Simulation summary

At the GGA-PBEsol level, Hf$_{2}$SiGeO$_{8}$ (space group I-4m2, #119) shows a ΔE$_{mix}$ vs. I41/amd HfSiO$_{4}$ and I41/amd HfGeO$_{4}$ of 6.500 meV/atom and a m$_{h}$* (harmonic average over directions) of 2.551 m₀.